Computed values

Within PBEsol ΔSCF on r2SCAN geometries, Ga-site Au (Au(Ga)) in β-Ga2O3 (charge -2, on the Ga site with 6 O at 1.94 to 2.07 Å, atom: Ga with 6 O at 1.87 to 2.06 Å, 3.1 Å from the defect) (remark: such values missed their lab check, which had only other elements) is found to have a core-level Ga 2p binding-energy shift (relative to the same site in the perfect crystal) of -0.90 eV and a core-level Ga 2p binding-energy shift (relative to the mean over Ga's sites in the perfect crystal) of -0.96 eV. Within HSE06 ΔSCF on r2SCAN geometries, a Ga atom (neighbours O at 1.87, 1.88, 1.91, 1.94 and 2.30 Å; nearest metal Zn at 2.98 Å; 2.84 Å from the defect) at interstitial H (charge +1; as a hydroxyl; nearest metals Ga at 2.3 Å, In at 2.5 Å, In at 2.5 Å, Ga at 2.6 Å and Ga at 2.8 Å) in amorphous phase of In-Ga-Zn-O with 1:4:1 cation stoichiometry (remark: not checked against measurements; a learned potential made the glass; without the cell's charged background, about 0.2 eV higher per unit of positive charge) is found to have a core-level Ga 2p binding-energy shift (relative to its element's mean in the defect-free film) of 0.49 eV. Within LAK ΔSCF on r2SCAN geometries, a Ga atom (neighbours O at 1.78, 1.91 and 1.92 Å; H at 1.59 Å; nearest metal Ga at 2.97 Å; 1.59 Å from the defect) at an O vacancy holding one H (charge +1; as H on metal; the missing O was bonded to 4 Ga; nearest metals Ga at 1.9 Å, Ga at 2.2 Å, Ga at 2.3 Å, Ga at 2.5 Å and Ga at 3.3 Å) in amorphous In-Ga-O with In:Ga = 1:5 (remark: not checked against measurements; a learned potential made the glass; without the cell's charged background, about 0.2 eV higher per unit of positive charge) is found to have a core-level Ga 2p binding-energy shift (relative to its element's mean in the defect-free film) of -0.10 eV. A Ga atom (with a share of the trapped electrons; neighbours O at 1.93, 1.94 and 1.96 Å; nearest metal Ga at 2.58 Å; 3.93 Å from the defect) at interstitial H (charge -1; as a hydroxyl; nearest metals Ga at 2.5 Å, Zn at 2.5 Å, Zn at 2.5 Å, Ga at 3.0 Å and Ga at 3.0 Å) in amorphous Ga-Zn-O with Ga:Zn = 2:1 was studied in HSE06 ΔSCF on r2SCAN geometries (remark: not checked against measurements; a learned potential made the glass; metals trap two of the electrons; includes a lasting rearrangement of the glass; without the cell's charged background, about 0.2 eV higher per unit of positive charge), where its core-level Ga 2p binding-energy shift (relative to its element's mean in the defect-free film) equals 0.00 eV. A Ga atom (with a share of the trapped electrons; neighbours O at 1.90, 1.90 and 1.91 Å; nearest metal Ga at 2.39 Å; 2.25 Å from the defect) at an O vacancy holding one H (charge -1; as H on metal; the missing O was bonded to 3 Ga; nearest metals Ga at 1.9 Å, Ga at 2.2 Å, Ga at 2.5 Å, Ga at 2.5 Å and Ga at 2.9 Å) in amorphous In-Ga-O with In:Ga = 1:2 was studied in LAK ΔSCF on r2SCAN geometries (remark: not checked against measurements; a learned potential made the glass; metals trap two of the electrons, and in HSE06 such forms are almost never as stable as charge +1; includes a lasting rearrangement of the glass; without the cell's charged background, about 0.2 eV higher per unit of positive charge), where its core-level Ga 2p binding-energy shift (relative to its element's mean in the defect-free film) equals -0.66 eV. A Ga atom (with a share of the trapped electrons; neighbours O at 1.86, 1.90 and 1.93 Å; nearest metal In at 2.69 Å; 4.2 Å from the defect) at an O vacancy holding one H (charge -1; as H on metal; the missing O was bonded to 1 In, 1 Ga and 2 Zn; nearest metals Zn at 1.8 Å, Zn at 1.9 Å, Ga at 2.1 Å, In at 2.4 Å and In at 3.4 Å) in amorphous phase of In-Ga-Zn-O with 2:3:1 cation stoichiometry was studied in LAK ΔSCF on r2SCAN geometries (remark: not checked against measurements; a learned potential made the glass; metals trap two of the electrons, and in HSE06 such forms are almost never as stable as charge +1; without the cell's charged background, about 0.2 eV higher per unit of positive charge), where its core-level Ga 2p binding-energy shift (relative to its element's mean in the defect-free film) equals -0.63 eV. A Ga atom (with a share of the trapped electrons; neighbours O at 1.91, 2.09, 2.18 and 2.27 Å; nearest metal Zn at 2.58 Å; 1.52 Å from the defect) at an O vacancy with one H 2.4 Å away (charge -1; as H on metal; the missing O was bonded to 2 Ga and 1 Zn; the metals nearest to the vacant site are Ga at 1.5 Å, Zn at 1.7 Å, Ga at 2.1 Å, Ga at 2.6 Å and Ga at 2.9 Å) in amorphous Ga-Zn-O with Ga:Zn = 5:1 was studied in LAK ΔSCF on r2SCAN geometries (remark: not checked against measurements; a learned potential made the glass; metals trap two of the electrons; without the cell's charged background, about 0.2 eV higher per unit of positive charge), where its core-level Ga 2p binding-energy shift (relative to its element's mean in the defect-free film) equals -0.42 eV. Within r2SCAN ΔSCF, the metal atom (of those within 4 Å) whose 1s level changes most at interstitial H (charge +1) in amorphous InGaZnO4 cooled from the melt at 270 K/ps (remark: not checked against measurements; a learned potential made the glass; without the cell's charged background, about 0.2 eV higher per unit of positive charge; some sites include a lasting rearrangement of the glass) is found to have a core-level Ga 2p binding-energy shift (relative to its element's mean in the defect-free film, mean over 14 sites where that is Ga) of 0.35 eV, a core-level Ga 2p binding-energy shift (relative to its element's mean in the defect-free film, lowest of 14 sites where that is Ga) of -0.08 eV, a core-level Ga 2p binding-energy shift (relative to its element's mean in the defect-free film, highest of 14 sites where that is Ga) of 0.63 eV, a core-level Ga 2p binding-energy shift (relative to its element's mean in the defect-free film, mean over the 10 sites where it's bonded to 4 O) of 0.37 eV, a core-level Ga 2p binding-energy shift (relative to its element's mean in the defect-free film, mean over the 4 sites where it's bonded to 5 O) of 0.28 eV and a core-level Zn 2p binding-energy shift (relative to its element's mean in the defect-free film, mean over 13 sites where that is Zn) of 0.43 eV. A Ga atom (with a share of the trapped electrons; neighbours O at 1.86, 1.90 and 1.92 Å; nearest metal Ga at 2.55 Å; 1.46 Å from the defect) at an O vacancy (charge 0; the missing O was bonded to 2 Ga and 1 Zn; nearest metals Ga at 1.5 Å, Ga at 1.5 Å, Zn at 2.1 Å, Zn at 3.0 Å and Zn at 3.4 Å) in amorphous Ga-Zn-O with Ga:Zn = 1:5 was studied in r2SCAN ΔSCF (remark: not checked against measurements; a learned potential made the glass), where its core-level Ga 2p binding-energy shift (relative to its element's mean in the defect-free film) equals -0.12 eV. Ga-site As (As(Ga)) in zinc blende GaP in F-43m, #216 (charge +2, atom: Ga with 4 P at 2.34 to 2.42 Å, 3.9 Å from the defect) was studied in HSE06 ΔSCF on r2SCAN geometries (remark: such values missed their lab check, which had only other elements; metastable, as the same atoms form a lower defect; one k-point can split like atoms by about 0.3 eV), where its core-level Ga 2p binding-energy shift (relative to the perfect crystal) equals 0.66 eV. Within HSE06 ΔSCF on r2SCAN geometries, a metal with a share of the trapped electrons at an O vacancy (charge 0) in amorphous In-Ga-O with In:Ga = 1:1 (remark: not checked against measurements; a learned potential made the glass; some sites may ionize in a larger cell; some sites aren't minima in HSE06; some sites include a lasting rearrangement of the glass) is found to have a core-level Ga 2p binding-energy shift (relative to its element's mean in the defect-free film, mean over 30 sites where that is Ga) of -0.49 eV, a core-level Ga 2p binding-energy shift (relative to its element's mean in the defect-free film, lowest of 30 sites where that is Ga) of -1.11 eV, a core-level Ga 2p binding-energy shift (relative to its element's mean in the defect-free film, highest of 30 sites where that is Ga) of -0.11 eV, a scatter (1σ) of the core-level Ga 2p binding-energy shift (over 30 sites where that is Ga) of 0.25 eV, a core-level Ga 2p binding-energy shift (relative to its element's mean in the defect-free film, mean over the 24 sites where it's bonded to 3 O) of -0.47 eV and a core-level Ga 2p binding-energy shift (relative to its element's mean in the defect-free film, mean over the 6 sites where it's bonded to 4 O) of -0.55 eV.